Computed values

The band of the Si-O stretch of OH bonded to Si (mixed with the motion of the slab's own bonds; bend of OH bonded to Si; the higher in wavenumber of 2 such; 2 modes per cell) at the reacting site after the step O-H* + SiMe2(NMe2)2 → O-SiMe2(NMe2)* + HNMe2 on SiO2(101) (α-cristobalite, 4.9 single silanols/nm²) (in-plane cell area of 1.6 nm²) was studied in rev-vdW-DF2 (remark: such values missed their lab check in r2SCAN+rVV10; the product may have lower forms), where its ω_harm (intensity-weighted mean) equals 948 cm^-1.